Hf8Ta4C7N4 (space group P3m1, trigonal) / DFT (r2SCAN) / ρ: 13.62 g cm⁻³ / ΔE vs. competing phases: 38 meV/atom / crystal binding energy relative to isolated atoms: 8.02 eV atom⁻¹ / DOS at the Fermi level: 0.24 per eV per atom